Simulation summary

[r2SCAN+rVV10] 2-atom W nanocluster on NH2- and H-functionalized Si(100)-(2×1) (one of each per dimer, all NH2 along one edge of the row), lowest-energy structure found, surface reactions included (remark: may include a change of the surface itself; an atom lies within the surface; the lowest form lies wholly beneath the top layer; it reacts with the surface, and a lower structure may well be missing): shortest bond length to surface N = 2.49 Å